Calculated properties

Compound & Symmetry & Method & Remark & Computed band gap [eV] \\
\hline
Sr3LaTi2O8 & P1 & HSE & - & 1.33 \\
monoclinic MgPbAt$_{4}$ & C2/m & HSE & - & 2.56 \\
Ta2Ni3Ru3 & Pmmm & r²SCAN & - & 0.00 \\
Ag4GaTe5 & I4/m & r2SCAN+rVV10 & - & 0.00 \\
monoclinic Y$_{6}$Ge$_{3}$Se$_{2}$S & C2/m & r²SCAN & - & 0.00 \\
ABW-type RbAlSiO$_{4}$ & - & HSE & - & 6.25 \\
monoclinic Tl$_{3}$PmY$_{2}$S$_{6}$ & C2/m & r2SCAN+rVV10 & 4f levels left out & 1.83 \\
tetragonal LaYBiO$_{2}$ & I4mm & r²SCAN & - & 0.00 \\
trigonal YAgS$_{2}$ & P3m1 & HSE & - & 3.14 \\
monoclinic NaUIBr$_{4}$ & C2/m & HSE & - & 2.91 \\
tetragonal Cd$_{2}$SbBr & I$\bar{4}$2d & r2SCAN+rVV10 & - & 0.87 \\
tetragonal MgNiPdF$_{6}$ & P4$_{2}$nm & HSE & - & 3.94 \\
CsKSnTeSe2 & P-1 & r2SCAN+rVV10 & - & 1.61 \\
orthorhombic La$_{2}$WO$_{6}$ & P2$_{1}$2$_{1}$2$_{1}$ & r²SCAN & - & 3.77 \\
monoclinic SmYBr$_{3}$ & C2/m & HSE & 4f levels left out & 1.10 \\
Co2Pt & I41/amd & HSE & - & 0.00 \\